Calculated properties

According to optB88-vdW//rev-vdW-DF2, SiCl* on Rh(100) (cell cross-section 1.16 nm^2) (remark: a forced packing, past saturation) has an average formation energy ΔE_form per adsorbed species at 12.0 adsorbates/nm², with gaseous SiH₄, HCl and H₂ as references of -2.25 eV and an average formation energy ΔE_form per adsorbed species at 13.8 adsorbates/nm², with gaseous SiH₄, HCl and H₂ as references of -1.51 eV.
At the rev-vdW-DF2 level, CH₃CH(CH₂)CH₃/θ-CuAl₂(101) (Al/Cu-terminated) (cell cross-section 1.41 nm^2) (remark: not checked against measurements; the surface itself rearranges; at best metastable in rev-vdW-DF2; may be far too high, as forms that rebuild the surface were set aside) shows a mean formation energy per adsorbate at 6.4 per nm², against CH₄(g) and H₂(g) of 3.05 eV.